[DFT-HSE06] F on O's site in amorphous In-Ga-Zn oxide (In:Ga:Zn = 1:3:2), at an O site originally bonded to Ga at 1.85 Å, In at 2.09 Å, In at 2.09 Å (remark: a learned potential made the glass; not checked against measurements; one site in one model): energy of reaction of ½F₂ with the oxygen vacancy of charge 0 to give a filled site of charge +1 (Fermi level at the bottom of the conduction band, negative if energetically favourable) = -3.87 eV, energy of reaction of ½F₂ with the oxygen vacancy of charge +2 to give a filled site of charge +1 (Fermi level at the bottom of the conduction band, negative if energetically favourable) = -4.08 eV
[DFT (LDA)] anatase TiO₂ with 5 Ti replaced by Sn in a supercell of 8 formula units, SQS, no configurational averaging, zero stress, space group: P2, axes: ideal anatase cell, a ≤ b (remark: not checked against measurements): unit cell parameter a = 3.865 Å, b-axis lattice constant = 3.865 Å, c lattice parameter = 10.114 Å, formula unit volume Vfu = 37.78 Å^3, maximum absolute deviation of the lattice angles α, β, γ from 90° = 0.2 deg
[rev-vdW-DF2] CH3N(C)CH2CO adsorbed on Ni(111) (remark: this method missed its lab check): formation energy relative to CH₄(g), NH₃(g), H₂O(g) and H₂(g) = 4.48 eV
[r2SCAN with semicore states] amorphous In-Zn oxide (In:Zn = 2:1), In atom (bonded to 4 O at 2.06 to 2.16 Å), defect-free, quenched sample 1 (remark: such values missed their lab check, which had only other elements; a learned potential made the glass): ¹¹⁵In NQCC (C_Q) = -372 MHz
[ωB97X-D3(BJ)] gaseous Mo(O)H, name: hydridooxomolybdenum: r(Mo-O) = 1.659 Å, r(Mo-H) = 1.744 Å, H-Mo-O bond angle = 120 deg
[DFT-r2SCAN] amorphous In-Ga oxide (In:Ga = 1:1), O atom (bonded to 1 In and 2 Ga at 1.81 to 2.24 Å), defect-free, quenched sample 2 (remark: such values missed their lab check; a learned potential made the glass): C_Q (e²qQ/h) of ¹⁷O = 4.96 MHz, asymmetry ηQ of the quadrupole coupling tensor = 0.88
[rev-vdW-DF2] clean Si0.25Ge0.75(001)-2×1, band of the Si-H stretch of SiH bonded to two Ge and Si (one mode per cell) at the reacting site after the step SiH4(g) → SiH3* + H* (at the two atoms of one dimer (bare Si and bare Si)), cell area 2.5 nm² (remark: the product may have lower forms): mean bond distance of the stretching bonds = 1.508 Å
[PBE0-D3(BJ) on r2SCAN+rVV10 geometries] fluorosilicate glass (SiOF) with 7 atomic percent fluorine (model composition Si₃₆F₈O₆₈), one Xe atom, energetically preferred site in one glass model, centered 3.17 Å from the nearest atom of the unperturbed network, closest approach Xe–O at 3.35 Å (remark: not checked against measurements; the glass is a bond-switching model): ΔE_sol (free gas → dissolved state, negative if exothermic) = -0.28 eV
[ωB97M(2)//PBE0-D3(BJ)] gas-phase reaction Mo(NMe2)6 → Mo(NMe2)5 + NMe2 (remark: not checked against measurements): bond dissociation enthalpy at 298 K = 208.8 kJ/mol
[DFT-r2SCAN] cubic Sc₂O₃ (Ia3̄, no. 206), V_O, net charge 0 e (remark: leaves out electrons in basins with no nucleus): Bader effective charge of an individual O atom at a distance of 3.4 Å from the defect center = -1.38 e, Bader effective charge of an individual O atom at a distance of 3.5 Å from the defect center = -1.39 e, Bader effective charge of an individual O atom at a distance of 3.6 Å from the defect center = -1.38 e, Bader effective charge of an individual O atom at a distance of 4.2 Å from the defect center = -1.38 e
[transition-state theory on r2SCAN+rVV10] amorphous SiO2 with 4.1 OH per nm², reaction [C6H4N3]* + Mo(CO)6 → [C6H4N3]Mo(CO)5* + CO at a full inhibitor layer of benzotriazole (bound by benzotriazole + OH* → C6H4N3* + H2O; 2.1 per nm²), 1.45 nm² cell, gas at 10 Pa (remark: not checked against measurements; an unconfirmed saddle; one patch of a glass that a learned potential made; the slab has a lower form; with estimated vibrations): log10(r_net / s⁻¹) per site at 150 °C, competing reactions neglected = -11.2, log10(r_net / s⁻¹) per site at 250 °C, competing reactions neglected = -9.1, log10(r_net / s⁻¹) per site at 350 °C, competing reactions neglected = -7.7
[transition-state theory on optB88-vdW//r2SCAN+rVV10] bare molybdenum(110), reaction MoCl5 → MoCl4* + Cl* at a full inhibitor layer of ethanethiol (bound by EtSH → C2H5S* + ½ H2; 5.9 per nm²), less one molecule per cell,, 1.54 nm² supercell, gas pressure 10 Pa (remark: not checked against measurements; an unconfirmed saddle; the inhibitors move aside, over an unknown barrier; with estimated vibrations): activation energy of the reaction from the adsorbed state, from the local Arrhenius slope at 400 °C = 0.17 eV, base-10 logarithm of the unimolecular rate constant from the adsorbed state in s⁻¹ at 400 °C = 11.9, lg(k_rev/s⁻¹), T = 400 °C = 11.9, log10 of the one-way (forward) rate per site in s⁻¹ at 400 °C, with no reverse reaction = 4.1
[scalar-relativistic LDA] neutral Ga atom interacting with a neutral Xe atom in vacuum, zero of energy at infinitely separated atoms, lowest electronic state obtained (remark: not checked against measurements): interatomic potential at 1.3 Å = 55.54 eV, interatomic potential at 1.4 Å = 38.36 eV, interatomic potential at 1.5 Å = 26.63 eV, interatomic potential at 1.6 Å = 18.53 eV, interatomic potential at 1.8 Å = 8.987 eV, interatomic potential at 2 Å = 4.311 eV
[DFT-HSE06] C (Fd3̄m, no. 227), Ir_C: nearest-neighbour Ir–C distance, charge state +1 = 1.82 Å, Ir off-site displacement, q = +1 = 0.02 Å, nearest-neighbour Ir–C distance, charge state 0 = 1.83 Å, Ir off-site displacement, q = 0 = 0.10 Å, nearest-neighbour Ir–C distance, charge state -1 = 1.82 Å, Ir off-site displacement, q = -1 = 0.25 Å
[LC-ωPBE-D3(BJ)/SMD//B3LYP-D4] aqueous-phase scission of the Si-O linkage by HF with H₃O⁺ in the Si(CH₃)₂(OH)-OSiH₃ cluster representing a low-κ organosilicate dielectric, 3 additional explicit water molecules, 1 M preassociated etchant, direct pathway without adduct formation (remark: this method missed its lab check): free energy of the pre-reaction complex with respect to the isolated reactants at 25 °C = 22.5 kJ/mol, G_rel of the TS (Si–F formation + Si–O scission + 3 H transfers, 25 °C, zero at isolated reactants) = 84.4 kJ/mol, G_rel of the product complex (25 °C, reference: infinitely separated reactants) = 17.4 kJ/mol
[PBEsol ΔSCF on r2SCAN+rVV10 geometries] hydroxylated anatase TiO₂ (001) facet with 4.7 singly coordinated OH groups per nm², Cl atom (in Cl3Hf; bonded to Hf; Cl-Hf 2.34 Å) of the adsorbed product of the step O-H* + HfCl4 → O-HfCl3* + HCl, adsorbate coverage of 0.78 per nm² (remark: its lab check passed, but had no case like this; the real surface's full reconstruction is left out; the product may have lower forms): Cl 2p3/2 XPS peak position on a binding-energy scale zeroed at the adsorbate-free surface's vacuum level and calibrated with one measured line = 204.55 eV
[PBE0-D3(BJ)/SMD//B3LYP-D4] aqueous-phase OH⁻-induced Zn–O cleavage of Zn(OH)(H₂O)₂–OGa(OH)₂(H₂O) (a cluster representing an oxide of In, Ga, Zn or Sn, such as IGZO or ITO), 3 additional explicit water molecules, 1 M etchant, hydrolysis (remark: this method missed its lab check; includes the metal's uptake of water; the metal may hold too few waters; forms with a further bridge, which can be much lower, were left out): free energy of the pre-reaction complex with respect to the isolated reactants at 25 °C = -31.3 kJ/mol, activation free energy ΔG‡ for breaking the Zn-O bond at 25 °C (referenced to infinitely separated reactants) = -0.4 kJ/mol, G_rel of the product complex (25 °C, reference: infinitely separated reactants) = -23.7 kJ/mol
[LDA on r2SCAN+rVV10 geometries] Pca2_1 Hf₀.₅Zr₀.₅O₂(111) ferroelectric capacitor with Pt(111) electrodes under short-circuit boundary conditions, film thickness 6 cation planes, chemically ordered alloy, face-centered cubic platinum strained in-plane to match the film, atomically sharp interfaces, single-domain state, P measured from cubic fluorite (remark: the same calculation in r2SCAN+rVV10 missed its lab check; an electrode reconstructed; includes any change in the interface's bonding): electron barrier change ΔΦn upon polarization switching (away from the electrode minus toward it) = -0.01 eV
[r2SCAN + transition-state theory with a kT/h prefactor] regular network O atom close to the interface in model 2 of amorphous SiO₂ on amorphous InGaZnO₄, 1.3 Å into the amorphous InGaZnO4 from interface 2, total charge +1, reaction: O-H → H on another O, sought towards the channel's middle (remark: one path at one site in one model; not checked against measurements): base-10 logarithm of the zero-point-corrected forward rate in s⁻¹ at 125 °C = -1.6, base-10 logarithm of the zero-point-corrected forward rate in s⁻¹ at 400 °C = 4.6
[rev-vdW-DF2] PF3 adsorbed on Si-terminated Mo3Si(110) (remark: this method missed its lab check): chemisorption or physisorption energy (negative if bound) = -1.44 eV, energy of formation from HF(g), PH₃(g) and H₂(g) = -2.84 eV
[B2GP-PLYP-D3(BJ)//ωB97X-D3(BJ)] gas-phase ion-pair formation e⁻ + AlH2Ph → AlHPh⁺ + H⁻ + e⁻ (remark: not checked against measurements): minimum energy thermochemically required for the reaction at 0 K = 9.44 eV
[DFT-HSE06] baddeleyite (ZrO₂), Se_O, ground-state configuration in each charge state (remark: not checked against measurements): defect relaxation volume in charge state +2 at EF = E_VBM = 12.1 Å^3, V_rel (q = +2, EF = CBM) = 10.9 Å^3, biaxial strain coefficient of the formation energy ((001) plane, tensile strain positive) in charge state +2, Fermi energy at the valence-band maximum = -168 meV/%, strain coefficient of the formation energy for uniaxial stress along [100], tension positive, charge state q = +2, EF = VBM = -83 meV/%
[r2SCAN+rVV10//rev-vdW-DF2] cyclo-CH₂CH₂CH₂CH₂CH₂CH adsorption structure on Ru(0001) (remark: the same calculation in rev-vdW-DF2 missed its lab check): formation energy w.r.t. CH₄(g) + H₂(g) = 3.93 eV
[ωB97M-V//ωB97X-D3(BJ)] the gas-phase dissociation ZrBr3⁺ → ZrBr2 + Br⁺ (remark: not checked against measurements): 0 K dissociation energy = 8.44 eV